At the r²SCAN level, ReTiMo2Te8 in Pmm2 (remark: doubtful: it includes the strain energy of another functional's geometry) shows a formation enthalpy of -0.26 eV atom⁻¹.